DFT results

Task: estimate the PBEsol ΔSCF on r2SCAN geometries result for a Ta atom (bonded to 5 N at 2.08 to 2.75 Å and 1 Cl at 2.48 Å; bonded to the added Cl; in the electrode's outer plane) at Cl on O's site (2.2 Å into the monoclinic HfO2(001) from the electrode's outer plane) in a stack of monoclinic-phase HfO<sub>2</sub>(001) capacitor with TaN(001) electrodes (remark: atoms' shifts narrowly missed their lab check; one small model of the interface; the stack has a lower, rebuilt form).
Answer: Ta 4f core-level shift relative to the free TaF<sub>5</sub> molecule (solid BE from E<sub>F</sub>, molecular BE from E<sub>vac</sub>) -11.28 eV, Ta 4f XPS peak shift on the binding-energy scale, measured from the mean position inside the defect-free electrode 0.23 eV, Ta 4f ΔBE (initial-state part, ref. mean BE inside the electrode without the defect) 0.19 eV and final-state contribution to the Ta 4f core-level shift relative to the mean line inside the electrode without the defect 0.04 eV

Task: estimate the LAK ΔSCF on r2SCAN geometries result for a Ta atom (bonded to 5 C at 2.15 to 2.29 Å; 2.4 Å from the defect's centre; 4.4 Å into the electrode from the electrode's outer plane) at a C vacancy (4.4 Å into the electrode from the electrode's outer plane) in a stack of monoclinic HfO2(001) between TaC(001) electrodes (remark: atoms' shifts narrowly missed their lab check; one small model of the interface; the stack has a lower, rebuilt form).
Answer: Ta 4f core-level shift relative to the free TaF<sub>5</sub> molecule (solid BE from E<sub>F</sub>, molecular BE from E<sub>vac</sub>) -12.13 eV and Ta 4f XPS peak shift on the binding-energy scale, measured from the mean position inside the defect-free electrode -0.29 eV